Computed values

Sc2Fe3Rh in P63/mmc was studied in r2SCAN meta-GGA, where its minimum Fe–Fe interatomic distance equals 2.44 Å, its shortest Fe–Rh bond length equals 2.57 Å and its shortest Sc–Rh bond length equals 2.94 Å.
FeRhIrPt in Pmmm was studied in r2SCAN meta-GGA, where its DOS at the Fermi level equals 0.69 per eV per atom.
Within r2SCAN meta-GGA, Ru4Al13 in C2/m is found to have a stiffness coefficient c46 of 2.5 GPa.
Within r²SCAN+rVV10, (NH3)2·H2O in P21/c is found to have an E(VB) − E(VB−1) of 0.00 eV.